Calculated properties

YRu4As12 (Im-3) / r2SCAN / bulk modulus K: 137 GPa
Y4IrSe3 (Cmmm, #65) / r2SCAN / bulk modulus K: 71 GPa